Simulation summary

## gallium aluminum antimonide GaAl$_4$Sb$_5$ (space group No. 119)
r2SCAN results
hole mass (harmonic mean over directions): 0.173 m_e

## cadmium mercury zinc sulfide Cd$_3$HgZnS$_5$ (space group No. 160)
PBEsol+D3 results
hole mass (harmonic mean over directions): 0.272 m_e

## In$_4$TeSe$_2$S (space group No. 6)
HSE06+D3(BJ) results
hole mass (harmonic mean over directions): 0.275 m_e

## lithium magnesium indium oxide LiMgInO$_3$ (space group No. 44)
PBEsol results
remark: doubtful
hole mass (harmonic mean over directions): 1.145 m_e

## CuSe$_2$Cl (space group No. 14), sheet, 3-layer slab
r2SCAN+D3(BJ) results
hole mass (harmonic mean over directions): 0.884 m_e

## Al$_5$P$_2$As$_3$ (space group No. 5)
r2SCAN+D4 results
hole mass (harmonic mean over directions): 0.311 m_e

## Pt$_2$SSe$_2$Te (space group No. 4), sheet, 2-layer slab
rVV10 results
hole mass (harmonic mean over directions): 1.021 m_e

## GaInSSe (space group No. 31)
HLE16 results
hole mass (harmonic mean over directions): 0.658 m_e

## GaAl$_5$In$_2$TeSe$_3$S$_4$ (space group No. 8)
r2SCAN+D3(BJ) results
hole mass (harmonic mean over directions): 0.344 m_e
energy of mixing from In2Al5GaTe4S4 and In2Al5GaSe4S4 in the Cm structure: 0.634 meV/atom

## Sn$_2$TeSe$_6$ (space group No. 12)
r2SCAN+rVV10 results
hole mass (harmonic mean over directions): 0.529 m_e

## Ga$_3$InBP$_5$ (space group No. 160)
r2SCAN results
hole mass (harmonic mean over directions): 0.278 m_e

## Cs$_2$GeBr$_3$Cl$_2$I (space group No. 8)
AM05 results
hole mass (harmonic mean over directions): 0.905 m_e